{"compound": "RhNiCu3Al5", "space_group": "P4mm, #99", "method": "BEEF-vdW", "volume per atom [Å³/atom]": 13.3}
{"compound": "Cu6Ge", "space_group": "R-3m, #166", "method": "r²SCAN", "average DOS within approximately ±0.2 eV of the Fermi level [states/eV per atom]": 0.274}